First-principles data

A neutral vacancy on the sulfur sublattice (V_S) (site 1 of 4) in ordered In0.25Ga0.75S (space group R3m, no. 160) (calculated in a cell of 32 atoms) was studied in rVV10, where its calculated E_LUMO − E_HOMO equals 0.374 eV.